{"compound": "InGaZnO4 (amorphous, quench rate = 270 K/ps)", "system": "O atom (bonded to 2 Ga and 1 Zn; 3.36 Å from the defect) at an O vacancy holding two H (charge +2; as one H on metal and a hydroxyl; the missing O was bonded to 3 Zn; nearest metals Zn at 1.8 Å, Zn at 2.2 Å, Zn at 2.5 Å, Zn at 3.2 Å and In at 3.7 Å)", "method": "DFT-r2SCAN", "remark": "such values missed their lab check; a learned potential made the glass", "C_Q(¹⁷O) [MHz]": 4.30, "EFG asymmetry parameter η": 0.40}
{"compound": "amorphous SiO2 with 4.1 OH groups/nm²", "system": "C atom (in a molecule with no bond to the surface; bonded to 3 H and N; one of 6 alike) of intact adsorbed ZrCp(NMe2)3, coverage 0.69 per nm²", "method": "r2SCAN ΔSCF on r2SCAN+rVV10 geometries", "remark": "not checked against measurements; one small patch, and a learned potential made the glass; the surface is metastable, as it has a lower form; at best metastable, as a reacted form is lower", "C 1s core-level shift relative to C bonded to 3 H and N in gas-phase ZrCp(NMe2)3 [eV]": 0.53, "initial-state part of the C 1s shift (relative to C bonded to 3 H and N in gaseous ZrCp(NMe2)3) [eV]": 1.00, "final-state (screening) part of the C 1s shift (relative to C bonded to 3 H and N in gaseous ZrCp(NMe2)3) [eV]": -0.47}